Simulation summary

PBE+D3(BJ) predicts that antimony sulphoiodide (SbSI) [P21/m, no. 11] (under uniaxial strain of -1.5% in the [100] direction, other dimensions fixed) has a mean nearest-neighbour (NN) spacing of 2.725 angstrom, a d_min(I–first shell) of 3.115 angstrom and a d_max from I to its first coordination shell of 3.350 angstrom.

HSE predicts that tetragonal lead(II) titanate has a theoretical bandgap energy of 3.23 eV.